DFT results

Compound  Functional  Log10 of the forward rate constant in s⁻¹ (200 °C)  Log10 of the forward rate constant in s⁻¹ (300 °C)  Log10 of the forward rate constant in s⁻¹ (400 °C)  Log10 of the backward rate constant in s⁻¹ (300 °C, per site at unit coverages)
the reaction CH2CCCHCHC* → CHCCCHCHC* + H* on Al/Ir-terminated IrAl(110)  harmonic transition-state theory on RPBE//rev-vdW-DF2  0.7  2.9  4.5  3.0